Within SOGGA11, a neutral vacant O site (next to 1 Mo and 2 Nb) in MoNbO$_{4}$ (No. 119) (30 atoms per supercell, pure elements as reference) (remark: doubtful: it includes the strain energy of another functional's geometry) is found to have an E$_{f}$ of 4.18 eV.
an Ag$_{2}$BaSiSe$_{2}$Te$_{2}$(110) slab (No. 42) (10.9 Å slab) was studied in PBEsol, where its surface energy γ equals 0.22 J/m².
W substituting for Si in ilmenite-type zinc metasilicate (No. 148) (sublattice concentration 1/8) was studied in PBEsol, where its substitutional energy equals 4.96 eV.
Within r²SCAN+SOC, a neutral vacant Ti site in PdTiZr (No. 123) (54 atoms per supercell, pure elements as reference) is found to have an E$_{f}$ of 2.64 eV.
Within LDA, a MoWGe$_{2}$Si$_{2}$(010) slab (No. 38) (9.2 Å slab) (remark: doubtful: it includes the strain energy of another functional's geometry) is found to have a surface energy γ of 2.25 J/m².
A neutral Cl vacancy in Cs2PbPdCl6 (Fm-3m) (40-atom cell) was studied in r2SCAN, where its average nearest-neighbor outward relaxation at the defect site equals -0.161 Å and its displacement d$_{max}$ of the most displaced host atom equals 0.353 Å.
Within r2SCAN, the (010) surface of SrZrPdTe3 (P21/m) (4.1 Å film) is found to have a surface energy γ of 0.44 J/m².
Ge substituting for As (site 2 of 2) in Ga3As2Sb (P31m) (1 in 12) was studied in r²SCAN+SOC (remark: doubtful: it includes the strain energy of another functional's geometry), where its substitutional energy equals 1.00 eV.
Within r²SCAN+D3(BJ)+SOC, a Hg$_{4}$CdSSe$_{4}$(010) slab (No. 44) (8.6 Å slab) (remark: doubtful: it includes the strain energy of another functional's geometry) is found to have a surface energy γ of 0.33 J/m².
Within r²SCAN+rVV10, Cd substituting for Co in Co$_{3}$Si (No. 194) (sublattice concentration 1/18) is found to have a substitutional energy of 2.37 eV.
Within r²SCAN+D3(BJ), a Cu$_{4}$As(110) slab (No. 87) (8.2 Å slab) (remark: doubtful: it includes the strain energy of another functional's geometry) is found to have a surface energy γ of 0.61 J/m².
a RhMn$_{5}$(10-10) slab (No. 189) (15.1 Å slab) was studied in r2SCAN, where its electronic density of states near the Fermi level (within about 0.2 eV) equals 1.171 states/eV per atom.
The (010) surface of La2ZnTiO6 (P21/c) (8.4 Å film) was studied in HSE12s, where its electron affinity equals 2.03 eV.
A neutral vacant S site (next to 1 Ta) in a sheet of PtSnTaS$_{6}$ (27 atoms per supercell, pure elements as reference) was studied in PET-MAD-S 1.6 (machine-learned potential), where its E$_{f}$ equals 1.96 eV.
Within PBEsol, Ru substituting for Sn in L12 SnPt$_{3}$ (sublattice concentration 1/8) is found to have an electronic density of states near the Fermi level (within about 0.4 eV) of 0.578 states/eV per atom, a near-E$_{F}$ spin polarization of -10.72 % and a maximum spin magnetic moment on a single atom of 2.235 μ_B.
a CuAsSe(100) slab (No. 62) (11.6 Å slab) was studied in PBEsol, where its electronic density of states near the Fermi level (within about 0.2 eV) equals 0.086 states/eV per atom.
Within r²SCAN+D3(BJ), Pt$_{2}$Sn$_{3}$S$_{8}$Se$_{2}$ (No. 156) is found to have a lattice constant a of 3.643 Å and a lattice parameter c of 28.51 Å.
Mo3S2Se4 (Cm) was studied in optB88-vdW (remark: doubtful: it includes the strain energy of another functional's geometry), where its enthalpy of formation equals -0.79 eV per atom.
N substituting for S in Nb$_{3}$S (No. 5) (sublattice concentration 1/8) was studied in HSE06, where its substitutional energy equals 1.85 eV.
Within PET-OMAD-S (machine-learned potential), a neutral vacant Si site in Y$_{6}$Si$_{2}$PTe$_{3}$ (No. 12) (36 atoms per supercell, pure elements as reference) is found to have an E$_{f}$ of 2.27 eV.
Within LDA, BaTeSeS (No. 25) is found to have an electronic density of states near the Fermi level (within about 0.4 eV) of 0.253 states/eV per atom.
a ZnLa$_{2}$Ca(110) slab (No. 99) (10.3 Å slab) was studied in r2SCAN, where its surface energy γ equals 0.69 J/m².
Within SCAN, Fe1 O3 Tl1 (R$\bar{3}$, rhombohedral) (remark: not the ground state) is found to have a net magnetic moment μ of 0.57 μ_B/atom.
strontium nickelate (No. 186) was studied in SOGGA, where its average electronic part of the relative permittivity equals 6.311 and its direction-averaged n(0) equals 2.512.